Calculated properties

## CaEu (space group P4/mmm)
GGA-PBEsol results
remark: not the ground state
lowest zone-center optical phonon frequency (negative if imaginary): 102.4 cm^-1

## TaSbSe5 (space group I4mm)
GGA-PBE results
average volume per atom: 48.4 A^3/atom

## zinc silicon nitride (space group P-6m2)
PET-MAD-S 1.6 (machine-learned potential) results
remark: without LO-TO splitting
highest Γ-point phonon frequency: 733 cm^-1

## AlPSe2Te2, 2D sheet
GGA-PBEsol results
work function φ: 5.16 eV

## C6HfNb3Ta2 (space group Cm)
PET-MAD-S 1.6 (machine-learned potential) results
bulk modulus B: 249 GPa

## indium vanadate (space group Cmmm)
GGA-PBE results
effective mass of electrons: 0.81 m_e

## B3 aluminum phosphide, +0.5% biaxial strain in the (110) plane
MACE-MPA-0 (machine-learned potential) results
average volume per atom: 20.8 A^3/atom

## millerite (nickel(II) sulfide) (space group R3m)
GGA-PBE results
electronic DOS in a window of about ±0.2 eV centered on the Fermi energy: 0.514 states/eV per atom
total energy with respect to the P-3m1 structure: -93.27 meV per atom

## NbO7Y3 (space group Cmmm)
WC results
calculated bandgap energy: 2.75 eV

## WMo2N3 (space group P63/mmc)
r²SCAN results
remark: doubtful: it includes the strain energy of another functional's geometry
energy relative to the P-3m1 ordering: -0.302 meV per atom

## ClCsFRb (space group P4mm), +0.5% uniaxial strain along [110]
SevenNet-l3i5 (machine-learned potential) results
E_strained − E_unstrained: 0.073 meV per atom
uniaxial stress σ (positive in tension): 0.130 GPa

## CsCl-type RuTi, at 1.5 GPa
MACE-MPA-0 (machine-learned potential) results
remark: without LO-TO splitting
highest Γ-point phonon frequency: 213 cm^-1